DFT results

Calculations on a Mo atom (in C6H18MoN3; bonded to 3 N, and to 3 O of the surface) of reacted Mo(NMe2)4 (split into C6H18MoN3 (on O) and C2H6N (on Si)) on amorphous SiO2 after drying, with 1.4 free OH/nm² and exposed, strained Si centers (adsorbed at an areal density of 0.69/nm²) with r²SCAN ΔSCF on r²SCAN+rVV10 geometries (remark: not checked against measurements; one small patch, and a learned potential made the glass; the surface is metastable, as it has a lower form; other products may be lower; less sure for a transition metal in a compound) yield a core-level Mo 3d5/2 binding-energy shift (relative to Mo bonded to 4 N in gaseous Mo(NMe2)4) of 0.68 eV, an initial-state part of the Mo 3d5/2 shift (relative to Mo bonded to 4 N in gaseous Mo(NMe2)4) of 1.53 eV and a final-state (screening) part of the Mo 3d5/2 shift (relative to Mo bonded to 4 N in gaseous Mo(NMe2)4) of -0.85 eV. Calculations on a Mo atom (in Cl4Mo; bonded to 4 Cl, and to 2 W of the surface) of the adsorbed product of the step MoCl5 → MoCl4* + Cl* on bare W(110) slab (adsorbed at an areal density of 0.88/nm²) with r²SCAN ΔSCF on r²SCAN+rVV10 geometries (remark: not checked against measurements; the product may have lower forms; less sure for a transition metal in a compound) yield a core-level Mo 3d5/2 binding-energy shift (relative to Mo bonded to 6 C in gaseous hexacarbonylmolybdenum, after adding the adsorbate-free surface's work function) of -2.15 eV, an initial-state part of the Mo 3d5/2 shift (relative to Mo bonded to 6 C in gaseous hexacarbonylmolybdenum, after adding the adsorbate-free surface's work function) of 0.97 eV and a final-state (screening) part of the Mo 3d5/2 shift (relative to Mo bonded to 6 C in gaseous hexacarbonylmolybdenum, after adding the adsorbate-free surface's work function) of -3.12 eV.